Calculations on LiScSeS [P3m1] with r²SCAN yield an ion-clamped dielectric constant (r²SCAN) of 5.80. With GGA-PBEsol, we obtain for LiCuGe [P-6m2] an intrinsic resistivity at 300 K of 11.4 μΩ cm. Calculations on RbCuO [I4/mmm] with HSE06 with spin-orbit coupling yield an n-region electron density-of-states mass m_de of 0.72 m0 and a theoretical excess of the smallest direct bandgap over the fundamental bandgap of 0.00 eV. Calculations on ErBiO3 [R3c] with r2SCANh yield an ε_s of 19.5. With phonons at Γ and the response to a field (r2SCAN+rVV10), we obtain for orthorhombic MgSiN2 [Pna21] a static relative permittivity supplied to AMSET of 8.3 and an effective polar phonon energy of 101 meV. Calculations on Th4OsBi3 [P2/c] with r2SCAN+rVV10 yield a bulk modulus K of 77 GPa. With r2SCAN+rVV10, we obtain for Sr8Bi5I [I-4] a formation energy from the elements of -1.25 eV/atom. With r²SCAN, we obtain for Na3MoN3 [Cc] a bulk modulus K of 58 GPa. With r2SCAN+rVV10, we obtain for thortveitite-type Sc2Ge2O7 a formation energy from the elements of -2.81 eV/atom. With r²SCAN, we obtain for Sc2IrCd [P4/mmm] a mean atomic volume of 19.1 Å^3/atom. Calculations on MgWIr2 [Fm-3m] with r2SCAN, with independent particles yield an imaginary refractive index k of the film at 365 nm of 3.61 and a film refractive index at 365 nm of 3.66. Calculations on FeSi-type RuGe with a calculation of effective masses (r2SCAN on HSE06's structure, without spin-orbit coupling) yield a conduction-band density of states effective mass of 18.08 m0, a density of states effective mass of holes m_dh of 5.85 m0, an average effective mass of holes of 2.01 m0, a minimum interband spacing to the next-higher band over near-edge electron states of 0.00 eV, a smallest principal value of the conduction-band effective mass tensor of 1.89 m0 and an electron effective mass in the heaviest direction of 1.89 m0. Calculations on ZnIn2SnO6 [R3] with r²SCAN yield a largest eigenvalue of κ_lat (r2SCAN, phonon BTE, T = 300 K) of 7.03 W m-1 K-1. With HSE, we obtain for Ag9AlS6 [P1] a theoretical smallest direct band-gap energy E_g,dir of 1.01 eV. With r2SCAN, with HSE06's ε∞, we obtain for Gd5Y3O12 [I212121] a maximum electromechanical coupling coefficient k_t² of 0.0 %, a highest longitudinal piezoelectric g constant of 0.1 mV m/N, a maximum piezoelectric energy-harvesting FOM (e31,f)²/(ε_0ε_r) of 0.0 GPa and a k²_max (thickness-shear mode) of 0.0 %. Calculations on the (101) surface of BaPd2Bi [Pnma] with r²SCAN yield a WF of 2.75 eV. Calculations on YHg2Te [Cmcm] with r2SCAN+rVV10 yield a formation energy from the elements of -0.86 eV/atom. Calculations on Sc5O7 [C2/m] with r²SCAN yield a phonon-limited resistivity at 300 K along the most conductive direction (r2SCAN) of 27.27 μΩ cm. Calculations on CoSn(BO3)2 [R-3] with r2SCAN+U yield a mass density of 5.08 g/cm3 and an E_hull (compound itself excluded from the hull) of -5 meV/atom. With a photodiode's simulation (drift-diffusion, with HSE06's gap and carriers and r2SCAN's spectrum), we obtain for NaSrLaBr6 [P3] (wavelength: 193, thickness: 1000, diameter: 30, bias: 2, gap: HSE06, bands: hse06) a photodetector bandwidth of 0.496 GHz, a QE at 193 nm of 100 %, an efficiency-bandwidth product of 0.50 GHz and a saturation current density J_sat of 78.9 A/cm². Calculations on YTh3 [Pm-3m] with r²SCAN yield a mean atomic volume of 32.3 Å^3/atom. With Boltzmann equation in r2SCAN+rVV10, we obtain for chalcopyrite AgAlS2 a relative coherence contribution to the lattice thermal conductivity at 300 K (BTE, r2SCAN) of 16.24 %, a highest-to-lowest directional ratio of lattice thermal conductivity κ_l at 300 K obtained by solving the BTE with r2SCAN force constants of 1.11, a lattice contribution to the thermal conductivity along the least conducting axis at 300 K, calculated by solving the BTE with the r²SCAN functional of 0.98 W m-1 K-1, a mean relative phonon linewidth at 300 K (BTE, r2SCAN) of 4.19 %, an orientation-averaged phonon thermal conductivity at 300 K from r²SCAN Boltzmann transport calculations of 1.05 W m-1 K-1 and an average lattice thermal conductivity at 300 K for a grain size of 20 nm (r2SCAN+rVV10) of 0.776 W m-1 K-1. With r2SCAN+U, we obtain for In2V2O7 [I41md] a formation energy from the elements of -2.16 eV/atom. Calculations on V4AlC3 MAX phase with r²SCAN yield a λ × mean-squared phonon energy from r2SCAN (SOC correction included, if any) of 486 meV² and a r2SCAN logarithmically averaged phonon energy ħω_log, with the spin-orbit coupling correction if any of 37.1 meV. Calculations on Tm2TeO6 [P42/mnm] with r²SCAN yield a bulk modulus K of 180 GPa. Calculations on Li5Ni5Sn2O12 [C2] with r2SCAN+U yield a mean atomic volume of 9.3 Å^3/atom. With r²SCAN, we obtain for PdSi64 [P-43m] a bulk modulus K of 97 GPa. With GGA-PBEsol, we obtain for ZrMo7 [P4/mmm] a bulk modulus K of 249 GPa. With Boltzmann equation in r2SCAN+U+rVV10, with Ca's mass set to 200, we obtain for Ca2V3O8 [C2/m] (temperature: 300, grain: 50, mass of: Ca, mass: 200.0) (remark: without scattering by spins) an average lattice thermal conductivity at 300 K (BTE, r2SCAN+U) with the atomic mass of one element changed of 5.20 W m-1 K-1, a maximum directional κ_lat at T = 300 K from the phonon BTE with r²SCAN+U force constants and an artificial mass for one element of 5.99 W m-1 K-1, a lattice thermal conductivity along the least conductive direction at 300 K (BTE, r2SCAN+U, atomic mass of one element modified) of 4.57 W m-1 K-1, a ratio of highest to lowest directional lattice thermal conductivity at 300 K from the Boltzmann transport equation with r2SCAN+U and a modified atomic mass for one element of 1.31, a directionally averaged lattice thermal conductivity of the isotopically pure crystal at 300 K from the Boltzmann transport equation using r²SCAN+U, with an altered atomic mass for one element of 5.27 W m-1 K-1 and an a-axis phonon thermal conductivity κ_ph at T = 300 K (Boltzmann transport, r2SCAN with Hubbard U, one element's mass artificially changed) of 5.38 W m-1 K-1. Calculations on a MnPd4(001) slab [Cmmm] with r²SCAN yield a γ_surf of 1.73 J/m2. Calculations on MgCo2 [Fd-3m] with r²SCAN yield a largest atomic magnetic moment of 1.85 μB, a saturation magnetization of 0.94 T, an absolute spin polarisation at the Fermi level of 58 % and a lowest energy among non-FM spin configurations, referenced to FM of 121 meV per magnetic atom. With HSE, we obtain for monoclinic Cu2GeS3 [Cc] a HSE06 hole complexity factor of 2.7, a minimum effective mass of holes over all directions at the HSE06 level of 0.25 m0, a HSE06-calculated hole mass m_h along the highest-mass direction of 2.63 m0, a minimum vertical separation between the two highest valence bands near the VBM (HSE06) of 0.03 eV, an assured N_v*K* for holes (HSE06) of 2.7 and an assured HSE06 hole DOS effective mass of 1.19 m0.